Computed values

## InGaPAs (space group R3m)
PBE results
lattice parameter a: 4.129 Å
c-axis length: 20.41 Å
ρ: 4.803 g/cc
average nearest-neighbor distance: 2.505 Å

## CGe, sheet, +1.6% uniaxial strain along the shortest lattice vector
GFN1-xTB (tight binding) results
remark: without LO-TO splitting
maximum zone-center phonon frequency (no LO-TO splitting): 788 cm⁻¹

## MoNbNi6 (space group P-6m2)
PBEsol results
near-Fermi-level density of states (DOS, window half-width ≈ 0.2 eV): 0.702 states/eV per atom

## Zr2Nb6C3N5 (space group P3m1), -3% biaxial strain in the (0001) plane
PBE results
computed VBM–CBM gap: 0.0 eV